When a sheet of BaZrPCl is calculated with DFT-PBEsol, the lattice constant a is 4.107 Å, the mean distance to the nearest neighbour is 2.745 Å, the height between the outermost atoms is 4.913 Å and the mean distance from Zr to its 3 nearest neighbours is 2.529 Å.
When a Na atom occupying a Ca lattice site (NaCa) in CCa2O6Si (space group R32, #155) (25% Na) is calculated with LAK, the net spin moment of the cell is 1 μB and the largest spin moment on one atom is 0.192 μB.
When the (111) face of fluorite-type In2Pt (11.0 Å film) is calculated with DFT-PBEsol, the mean distance to the nearest neighbour is 2.736 Å, the distance between the film's outermost nuclei is 8.942 Å and the shortest distance between two atoms is 2.726 Å.
We ran PET-MAD-S 1.6 (machine-learned potential) on Bi substituting for Te in 1T-ZrTe2 (space group P-3m1) (1 in 18) (remark: doubtful: it includes the strain energy of another functional's geometry) and found that its substitution energy is 1.8 eV.
When the (100) face of CaGeHNi (space group P4/nmm, #129) (3.9 Å film) is calculated with MS2, the density of states within about 0.2 eV of the Fermi level is 0.501 states/eV per atom.
When the (110) face of TaVC2 (tantalum vanadium carbide) (space group P4/mmm, #123) (6.5 Å film) is calculated with DFT-PBEsol, the work function is 3.7 eV.
We ran DFT-PBEsol on a neutral Y vacancy in YGa3 (space group P63/mmc) (24-atom cell, Ga-rich) and found that its formation energy is 0.8 eV.
When a neutral Al-on-As antisite (next to 4 Ga) in Ga2AlAs2Sb (space group P3m1) (24-atom cell, from the pure elements) is calculated with DFT (LDA) (remark: doubtful), the formation energy is 1.8 eV.
We ran r2SCAN+rVV10 on the (010) face of GeN2OSi (space group Cm, #8) (6.0 Å film) and found that its surface energy is 2.2 J/m2.
When Ta2S5 (tantalum sulfide) (space group Pmmn, #59) is calculated with DFT-PBEsol (remark: doubtful), the lattice constant a is 4.575 Å, the lattice constant b is 14.59 Å and the lattice constant c is 5.578 Å.
We ran revTPSS on Be2LaScO5 (space group Cc) and found that its electron effective mass is 1.12 m_e.
As measured, WN (δ, WC-type, P-6m2) has a formation enthalpy of -24.5 kJ/mol (298 K). When WN (tungsten nitride) (space group P6_3/mmc, #194) is calculated with DFT-PBEsol, the formation energy is -0.4 eV/atom.
We ran DFT (LDA) on a neutral vacancy on the Sb sublattice (VSb) in tetradymite-type Sb2SeTe2 (35-atom cell, from the pure elements) and found that its formation energy is 1.9 eV.
We ran DFT-HSE06 on ordered Si0.5Ge0.25Sn0.25 (space group P3m1, #156) and found that its theoretical band gap is 0.2 eV.
We ran AM05 on Mn substituting for V (6-fold site) in V2AlO4 (space group Imma) (1 in 8) (remark: doubtful: it includes the strain energy of another functional's geometry) and found that its substitution energy is 1.3 eV.
When the (11-20) face of AsGaInP (space group R3m, #160) (12.4 Å film) is calculated with PBEsol+D3(BJ), the ionization potential is 5.0 eV.